{"compound": "orthorhombic Al6 Cu1 Ni4 Rh1", "space_group": "Amm2", "system": "neutral vacancy on the Ni sublattice (site 4 of 4), 24-atom cell, from the pure elements", "method": "rVV10", "remark": "doubtful: it includes the strain energy of another functional's geometry", "formation energy [eV]": 1.15}
{"compound": "Cu3AgO4", "space_group": "Fmmm", "method": "HSE06", "volume [Å³/atom]": 11.9}